HSE06 on r2SCAN geometries gives a Ga atom (bonded to 4 O; 3.59 Å from the defect) at an O vacancy (charge 0; the missing O was bonded to 2 Ga and 1 Zn; nearest metals Ga at 1.5 Å, Ga at 1.6 Å, Zn at 3.3 Å, Ga at 3.3 Å and Ga at 3.5 Å) in amorphous GaZnO_x (Ga/Zn = 2/1) (remark: such values missed their lab check; a learned potential made the glass) a ⁷¹Ga quadrupole coupling constant (C_Q) of -16.1 MHz.
LAK on r2SCAN geometries predicts that a Ga atom (bonded to 4 O at 1.82 to 1.92 Å) (the 3rd highest in coupling of 3 such) in amorphous GaZnO_x (Ga/Zn = 5/1) (quenched, defect-free, sample ID 6) (remark: such values missed their lab check; a learned potential made the glass) has a ⁷¹Ga quadrupole coupling constant (C_Q) of -21.8 MHz.
HSE06 on r2SCAN geometries predicts that a Ga atom (bonded to 4 O; 2.36 Å from the defect) at interstitial H (charge -1; as a hydroxyl; nearest metals Zn at 2.4 Å, Ga at 2.4 Å, Ga at 2.4 Å, Ga at 2.5 Å and Ga at 2.7 Å) in a-In–Ga–Zn–O with cation ratio In:Ga:Zn = 1:4:1 (remark: such values missed their lab check; a learned potential made the glass; metals trap two of the electrons, and in HSE06 such forms are almost never as stable as charge +1; includes a lasting rearrangement of the glass) has a ⁷¹Ga quadrupole coupling constant (C_Q) of -17.9 MHz.
LAK on r2SCAN geometries gives a Ga atom (bonded to 5 O; 3.60 Å from the defect) at an O vacancy holding one H (charge -1; as H on metal; the missing O was bonded to 3 Ga; nearest metals Ga at 1.6 Å, Ga at 1.8 Å, Ga at 2.5 Å, Ga at 3.4 Å and Ga at 3.6 Å) in amorphous InGaO_x (In/Ga = 1/5) (remark: such values missed their lab check; a learned potential made the glass; metals trap two of the electrons, and in HSE06 such forms are almost never as stable as charge +1) a ⁷¹Ga quadrupole coupling constant (C_Q) of -16.6 MHz.
HSE06 on r2SCAN geometries predicts that a Ga atom (bonded to 4 O; 3.45 Å from the defect) at interstitial H (charge -1; as a hydroxyl; nearest metals Ga at 2.4 Å, Ga at 2.6 Å, In at 2.6 Å, Ga at 2.7 Å and In at 3.0 Å) in amorphous InGaO_x (In/Ga = 1/2) (remark: such values missed their lab check; a learned potential made the glass; metals trap two of the electrons, and in HSE06 such forms are almost never as stable as charge +1) has a ⁷¹Ga quadrupole coupling constant (C_Q) of -22.1 MHz.
LAK on r2SCAN geometries gives a Ga atom (bonded to 5 O; 4.00 Å from the defect) at an O vacancy (charge +2; the missing O was bonded to 3 Ga; nearest metals Ga at 1.9 Å, Ga at 2.2 Å, Ga at 2.9 Å, Ga at 3.0 Å and Ga at 3.2 Å) in amorphous Ga2O3 (remark: such values missed their lab check; a learned potential made the glass; includes a lasting rearrangement of the glass) a ⁷¹Ga quadrupole coupling constant (C_Q) of 8.4 MHz.
r2SCAN with semicore states gives a Ga atom (bonded to 4 O at 1.82 to 1.87 Å) in amorphous Ga-Zn oxide (Ga:Zn = 1:1) (defect-free, quenched sample 3) (remark: such values missed their lab check; a learned potential made the glass; the sign means little, as η is near 1) a ⁷¹Ga quadrupole coupling constant (C_Q) of 13.8 MHz.
HSE06 on r2SCAN geometries predicts that a Ga atom (bonded to 5 O; 2.34 Å from the defect) at interstitial H (charge -1; as a hydroxyl; nearest metals Ga at 2.3 Å, Ga at 2.3 Å, Ga at 2.7 Å, In at 2.8 Å and In at 2.9 Å) in a-In–Ga–Zn–O with cation ratio In:Ga:Zn = 2:3:1 (remark: such values missed their lab check; a learned potential made the glass; metals trap two of the electrons, and in HSE06 such forms are almost never as stable as charge +1) has a ⁷¹Ga quadrupole coupling constant (C_Q) of -17.6 MHz.